PBEsol on r2SCAN geometries predicts that Re at an Ti site in a-TiB$_2$ (site-averaged) (remark: not checked against measurements; a learned potential made the glass; sites were chosen for an easy hop of the host's atom) has an E$_m$ (hop into adjacent Ti vacancy) of 2.34 eV.
RPBE on r2SCAN geometries gives Ga at an Ti site in a-Ti$_{35}$Al$_{15}$N$_{50}$ (site-averaged) (remark: not checked against measurements; a learned potential made the glass; some hops don't start from their lowest state; only 2 sites gave a value; sites were chosen for an easy hop of the host's atom) an E$_m$ (hop into adjacent Ti vacancy) of 0.39 eV.
PBEsol on r2SCAN geometries gives P at an Ti site in a-Ti$_{42}$Si$_8$N$_{50}$ (site-averaged) (remark: not checked against measurements; a learned potential made the glass; sites were chosen for an easy hop of the host's atom) an E$_m$ (hop into adjacent Ti vacancy) of 1.32 eV.
RPBE on r2SCAN geometries predicts that Re on Ti's site in amorphous Ti42Si8N50 (mean over sites) (remark: not checked against measurements; a learned potential made the glass; the electronic state varies in some hops; sites were chosen for an easy hop of the host's atom) has an E$_m$ (hop into adjacent Ti vacancy) of 1.52 eV.
DFT (r2SCAN) gives Zn at an Ti site in a-Ti$_{38}$B$_{25}$N$_{37}$ (site-averaged) (remark: not checked against measurements; a learned potential made the glass; only 2 sites gave a value; sites were chosen for an easy hop of the host's atom) an E$_m$ (hop into adjacent Ti vacancy) of 0.14 eV and an excess activation energy of vacancy-mediated hopping over Ti's own (hop barrier difference less vacancy binding) of -1.02 eV.
PBEsol on r2SCAN geometries gives In at an Ti site in a-Ti$_{42}$Si$_8$N$_{50}$ (site-averaged) (remark: not checked against measurements; a learned potential made the glass; sites were chosen for an easy hop of the host's atom) an E$_m$ (hop into adjacent Ti vacancy) of 0.51 eV.
RPBE on r2SCAN geometries gives Bi on Ti's site in amorphous Ti35Al15N50 (mean over sites) (remark: not checked against measurements; a learned potential made the glass; some hops don't start from their lowest state; only 1 site gave a value; sites were chosen for an easy hop of the host's atom) an E$_m$ (hop into adjacent Ti vacancy) of 0.09 eV.